Task: estimate the r2SCAN+rVV10 result for TiCe₃K₃Se₈ (space group R3̄m, #166).
Answer: mean Bader basin volume (K) 22.0 Å³, mean Bader basin volume (Ce) 21.5 Å³, mean Bader basin volume (Ti) 10.3 Å³ and mean Bader basin volume (Se) 38.9 Å³

Q: What does r2SCAN+U give for MgCeRbCl₆ (space group P3̄1c, #163)?
A: The distance to the next valence band of its spin is 0.00 eV and the distance to the valence top of the other spin is 2.18 eV.

Q: What does r2SCAN meta-GGA give for SrGa2Ge (space group Pnma)?
A: The mean Bader charge (Sr) is 1.36 e, the mean Bader charge (Ga) is -0.37 e and the mean Bader charge (Ge) is -0.63 e.

Q: What does r2SCAN+rVV10 shifted to the HSE06 gap give for SrTlO₂Br (space group P2₁/m, #11)?
A: The refractive index at long wavelengths is 1.87, the electronic permittivity is 3.49, the refractive index at 589 nm is 1.92, the birefringence at long wavelengths is 0.157, the birefringence at 589 nm is 0.170 and the Abbe number is 21.

Task: estimate the r2SCAN meta-GGA result for CoFeAlS4 (space group P4122).
Answer: net magnetic moment 0.0 μB per atom

Task: estimate the r2SCAN meta-GGA result for OsAcNaO₆ (space group P312, #149).
Answer: nearest neighbours (Os–O) 1.85 Å, nearest neighbours (Na–O) 2.28 Å and nearest neighbours (Ac–O) 2.51 Å

Task: estimate the r2SCAN meta-GGA result for RuGdGe (space group Pnma, #62).
Answer: resistivity times mean free path along worst axis 46.0 ×10⁻¹⁶ Ω m² and spin polarisation of current -18 %

Q: What does r2SCAN+rVV10 give for Ba₆SeS₃Br₂ (space group C2/m, #12)?
A: The interband ε2 (0.5 eV) is 0.70, the interband ε2 (0.75 eV) is 0.63, the interband ε2 (1 eV) is 0.62, the interband ε2 (1.25 eV) is 0.47, the interband ε2 (1.5 eV) is 0.29 and the interband ε2 (2 eV) is 0.17.